With DD-PBE0 on HSE06 geometries, we obtain for a pair made of O-site F and O-site N (F_O–N_O) in ferroelectric orthorhombic HfO2 (charge -1, spin 1/2, on the O site with 3 Hf at a mean 2.10 Å and the O site with 4 Hf at a mean 2.18 Å, about C1 symmetry, nucleus: Hf with 7 O at 2.06 to 2.25 Å, 3.15 Å from the atom with the most spin) (remark: this charge is never the stable one; the electron may be partly the host's own) a net spin on the atom (in its Voronoi cell) of 0.225 electrons.
Calculations on Si-site Ag (Ag_Si) in 3C-SiC (3C polytype, charge 0, spin 3/2, about Td symmetry, nucleus: Si with 4 C at 1.85 to 1.89 Å, 3.12 Å from the atom with the most spin, mean of 12 alike) with r2SCAN on HSE06 geometries yield a net spin on the atom (in its Voronoi cell) of 0.010 electrons.